DFT results

Calculations on Bi on Ga's site in luzonite Ga3AlAs4 (space group P-43m) (an ordered alloy) with r2SCAN with HSE06 band edges (remark: a charge may not be stable) yield a highest thermodynamically stable charge state of 2 e.

With HSE, we obtain for the Sn<sub>Al</sub> defect in ordered In<sub>0.25</sub>Al<sub>0.75</sub>As (space group P-43m, No. 215) (ordered alloy) (remark: a lower state may be missing; a further charge may be stable; this method missed its lab check) a highest thermodynamically stable charge state of 1 e.